PBE predicts that a GeSc₂Se₂Te₂(100) slab in Imm2, No. 44 (8.5 Å thick film) has a theoretical VBM–CBM gap of 0.55 eV.